crystal  case  method  remark  depth of the bulk valence band maximum below the average of the two surface vacuum levels [eV]
free-standing (100) slab of tetragonal (P42/nmc) HfO2 with 8 cation layers  planes indexed using lattice constants 3.6, 3.6, 5.2 Å, surface oxygen replaced by NH, 1 on each face of the 37 Å² cell  r2SCAN+rVV10  the same calculation in HSE06 missed its lab check; it may have no barrier to the lower form; sensitive to the arrangement of H; only metastable; the k-mesh can miss a band edge  6.53
unsupported (111) thin film of brookite-phase TiO2 with 4 cation layers  indexing cell 9.2 Å × 5.4 Å × 5.1 Å, H2O uptake of 7 per 74 Å² per side  r2SCAN+rVV10  the same calculation in HSE06 missed its lab check; some molecules are loosely bound and turn easily; sensitive to the arrangement of H; the k-mesh can miss a band edge  6.95